Calculations on the vacancy–indium complex (Va_{O}–In_{Hf}) in m-HfO2 (on the O site with 3 Hf neighbours at a mean 2.08 Å, net spin 0 μB at charge -1 and 1 μB at charge -2) with r²SCAN (remark: one charge would lose its carrier to a band; this method missed its lab check) yield a (1−/2−) charge transition level above the VBM of 4.64 eV and a (1−/2−) charge transition level below the CBM of -0.05 eV.

With DD-r2SCAN, we obtain for a chromium substitutional on silicon (Cr_{Si}) in 4H-SiC in P63mc (on the quasi-cubic site of Si, net spin 3 μB at charge -1 and 4 μB at charge -2) a (1−/2−) charge transition level above the VBM of 3.20 eV and a (1−/2−) charge transition level below the CBM of 0.30 eV. When SiC (4H, P63mc) is measured, the defect level below the conduction band is 0.18 eV (for Cr, double acceptor, (-/2-) charge transition, quasicubic site, 51Cr implanted, DLTS).